DFT results

r2SCAN+U run on Mo3O14P2Sr in P2_1/m finished: mean Sr on-site force constant = 90 N/m, mean Mo on-site force constant = 724 N/m, mean P on-site force constant = 995 N/m, mean O on-site force constant = 320 N/m
r²SCAN run on Ba2O5W in Pnma finished: mean Ba on-site force constant = 100 N/m, mean W on-site force constant = 666 N/m, mean O on-site force constant = 197 N/m